Calculations on Mn at the Σ13 (510)[001] symmetric tilt grain boundary in bcc Mo (substituting on the most open Mo site, one solute atom per 0.76 nm²) with DFT-r2SCAN (remark: this method missed its lab check) yield an energy change on moving the solute from a substitutional site in bulk Mo to the segregation site of -0.29 eV.
Calculations on Be-Ge co-doped wurtzite GaN with 12.5% Be and 12.5% Ge on the cation sites (0 GPa, Ga36Be6Ge6N48 quasirandom supercell, single configuration) with DFT (LDA) (remark: the same calculation in r2SCAN+rVV10 missed its lab check) yield an in-plane optical dielectric constant (perpendicular to c) of 5.64 and an electronic contribution-only relative permittivity ε∞,33, 3 ∥ c of 5.86.